Simulation summary

r2SCAN meta-GGA run on iron disilicide in Fm3̄m, (110) surface, t_film = 5.7 Å finished: calculated band gap = 0.00 eV; vs experimental value: bulk FeSi2 (Cmce): band gap = 0.87 eV (direct, optical absorption)
DFT (PBEsol) run on BaPdCuSb₂ in P4/nmm finished: calculated band gap = 0.00 eV
DFT (PBEsol) run on Zr2PtSi2Ge, (100) film, about 8 Å thick (on the ordered crystal's own axes) finished: calculated band gap = 0.00 eV
r2SCAN meta-GGA run on Li₂CaBr₄ in C2/m, (010) surface, t_film = 8.5 Å finished: calculated band gap = 4.95 eV
HSE06 hybrid DFT run on ordered PbSe₀.₄Te₀.₆ in R3̄m, (112̄0) surface, t_film = 8.9 Å finished: calculated band gap = 1.48 eV
WC run on NaLiPb₂S₃ in Cm finished: calculated band gap = 1.00 eV
TM run on Fe₄Pt₃Pd₂ in C2/m, (001) surface, t_film = 15.3 Å finished: calculated band gap = 0.00 eV
v2-sregTM run on TiCoGeSi in Pmn2₁, (100) surface, t_film = 3.8 Å finished: calculated band gap = 0.00 eV
r2SCAN meta-GGA run on Ir₂CoZn, slab cut parallel to the (100) plane, roughly 9 angstroms thick (remark: doubtful) finished: calculated band gap = 0.00 eV
SOGGA run on RbNa₂H₃ in Immm, (100) surface, t_film = 7.6 Å finished: calculated band gap = 2.75 eV
optB86b-vdW run on CdAt₂ in Fdd2 finished: calculated band gap = 1.39 eV
HSE06 hybrid DFT run on Ir₄Pd₅ in I4/mmm finished: calculated band gap = 0.00 eV